Compound, Symmetry, Case, Theory, Remark, Result
Ti5Si3, P6_3/mcm, "vacancy-assisted Fe migration, on the Ti sublattice, in a pair with one Ti vacancy", RPBE on r2SCAN geometries, the same calculation in r2SCAN missed its lab check; a lower path may be missing, E_a for diffusion at constant c_v 2.50 eV
amorphous oxide with a metal composition of In:Ga:Zn = 2:1:2, -, "O atom (neighbours Zn at 1.99 Å (which has 4 O), In at 2.18 Å (4 O), In at 2.24 Å (5 O), In at 2.31 Å (6 O)), melt-quench model no. 6, without defects, 1 eV smearing, energy calibration from the experimental ZnO peak position", r2SCAN with a full core hole, such values missed their lab check; a learned potential made the glass, "E_onset (O K-edge, σ = 0.25 Mb) 531.77 eV; centre of gravity of the oxygen K-edge X-ray absorption spectrum over 528–548 eV 537.99 eV; 1st peak energy in O K-XANES (of 2 peaks) 533.3 eV; hν at the 2nd of 2 O K-edge absorption maxima 536.0 eV"
"H-covered NbN(100) at a coverage of 7.7 H atoms/nm², starting from the clean surface", -, surface area of 0.78 nm² per cell, r2SCAN+rVV10, "a rebuilt layer, which a real surface needn't reach", "mean Bader charge of lifted surface N bonded to 3 H from the added atoms, before modification -1.72 e; mean Bader charge after the modification, lifted surface N bonded to 3 H of the added atoms -1.15 e"
amorphous In-Ga mixed oxide with a molar In-to-Ga ratio of 1:5, -, "In atom (bonded to 6 O; 2.77 Å from the defect) at an O vacancy (charge 0; the missing O was bonded to 2 In and 2 Ga; nearest metals Ga at 1.0 Å, Ga at 2.2 Å, In at 2.2 Å, In at 2.8 Å and Ga at 3.2 Å)", HSE06 on r2SCAN geometries, "such values missed their lab check, which had only other elements; a learned potential made the glass", quadrupole coupling constant C_Q of ¹¹⁵In -208 MHz
Al2MgO4, Fd-3m, "decohesion between adjacent (311) planes, spinel-type structure, cleavage through a plane shared by the two sides, O outermost on each cleaved face", r2SCAN, "this cut was chosen for its relaxed work, and a flat one may break fewer bonds; on a k-mesh that may miss the band edges", theoretical bandgap at a rigid opening displacement of 0.15 Å 5.98 eV; theoretical bandgap at a rigid opening displacement of 0.3 Å 5.54 eV; theoretical bandgap at a rigid opening displacement of 0.45 Å 5.05 eV; theoretical bandgap at a rigid opening displacement of 0.51 Å 4.85 eV; theoretical bandgap at a rigid opening displacement of 0.6 Å 4.55 eV; theoretical bandgap at a rigid opening displacement of 0.8 Å 3.92 eV
aqueous-phase Nb–O bond scission by HF + H3O⁺ in the Nb2O5 model cluster NbO(OH)2-ONbO(OH)2, -, "3 additional explicit water molecules, 1 M preassociated etchant, incoming ligand binds to the metal first", ωB97M-V/SMD//B3LYP-D4, "this method missed its lab check; includes the metal's uptake of water; the metal may hold too few waters; forms with a further bridge, which can be much lower, were left out", "ΔG at 25 °C from the separated reactants to the first transition state (Nb–F bond formation with hydrogen transfer) -36.2 kJ mol⁻¹; Gibbs free energy of the intermediate (bond intact, new non-water ligand on the metal) relative to the separated reactants at 25 °C -94.7 kJ mol⁻¹; Gibbs energy of the Nb–O cleavage transition state (TS2) at 25 °C measured from the reactants at infinite separation -55.9 kJ mol⁻¹; relative Gibbs energy of the post-reaction complex (25 °C, separated reactants as zero) -81.4 kJ mol⁻¹"
the aqueous cleavage of the Si-N bond of Si(NHSiH3)(NH2)2-NHSiH3 (a cluster model of silicon nitride) by HF with H3PO4, -, "3 further explicit waters, etchant at 1 mol/L, its parts already together, associative path", ωB97M-V/SMD//B3LYP-D4, this method missed its lab check, "E_elec(RC) rel. to isolated reactants -82.9 kJ mol⁻¹; TS1 electronic energy relative to the free reactants (Si-F bond forms) -72.4 kJ mol⁻¹; electronic energy ΔE of the first intermediate (an adduct) with the separated reactants as zero -167.7 kJ mol⁻¹; E_el(TS2, Si–O forming) − E_el(separated reactants) -128.4 kJ mol⁻¹; relative electronic energy of the second intermediate (adduct, separated reactants set to zero) -152.0 kJ mol⁻¹; TS3 electronic energy relative to the sum of the isolated reactant energies (2-fold H transfer) -126.7 kJ mol⁻¹"
the gas-phase dissociation Zr(NMe2)3(SMe) → Zr(NMe2)2(SMe) + NMe2, -, -, PBE0-D3(BJ)//ωB97X-D3(BJ), not checked against measurements, energy required to break the bond at T = 0 K 3.72 eV